Calculations on the neutral O vacancy (Vac_{O}) (next to 1 Sn and 2 V) in O4 Sn1 V1 in Cmmm, #65 (24-atom cell) with GGA-PBEsol yield a spin polarization P close to the Fermi level of 95.32 %, a total spin moment m_s of the cell of 5.992 μB and a highest spin magnetic moment among all atomic sites of 1.428 μB. With GGA-PBE, we obtain for a neutral N vacancy (next to 4 Hf and 2 Ti) in HfTiN2 in P4/mmm (32-atom cell) a density of electronic states g(E) within roughly 0.4 eV on either side of the Fermi level of 0.428 states/eV per atom. Calculations on the (001) surface plane of Hf1 Pd1 Si1 in Pnma, #62 (3.8 Å film) with GGA-PBEsol yield a surface energy γ of 2.43 J/m². With GGA-PBEsol, we obtain for an In dopant on a Tl site (In_{Tl}) in Mo3 Se3 Tl1 in P63/m, #176 (1 in 4) a ΔE_sub of 0.32 eV.